Computed values

At the transition-state theory on rev-vdW-DF2//r2SCAN+rVV10 level, the reaction [C2H3O2]* + Ru(EtCp)(dmpd) → dmpd* + [C2H3O2]Ru(EtCp) (Ru(EtCp)(dmpd) = (2,4-dimethylpentadienyl)(ethylcyclopentadienyl)ruthenium) at a full inhibitor layer of acetic acid (bound by AcOH + OH* → C2H3O2* + H2O; 0.7 per nm²) on methylated amorphous SiO<sub>2</sub> with 2.8 Si-CH<sub>3</sub>/nm² and 1.4 OH/nm² (model of SiOCH) (1.45 nm² surface unit cell, gas-phase pressure of 10 Pa) (remark: not checked against measurements; a higher saddle may lie on the way; from a constrained structure, not a true saddle; one patch of a glass that a learned potential made; the slab may have a lower form; with estimated vibrations) shows a base-10 logarithm of the per-site net rate in s⁻¹ at 150 °C, assuming no competing reactions of -43.2, a base-10 logarithm of the per-site net rate in s⁻¹ at 250 °C, assuming no competing reactions of -35.3 and a base-10 logarithm of the per-site net rate in s⁻¹ at 350 °C, assuming no competing reactions of -29.9.